Simulation summary

C$_{14}$H$_{15}$BrINO$_{2}$ (No. 2) by r2SCAN+rVV10 → cell volume per atom 10 A^3/atom
Ga$_{2}$RhMg (No. 63) by DFT (r2SCAN) → cell volume per atom 16 A^3/atom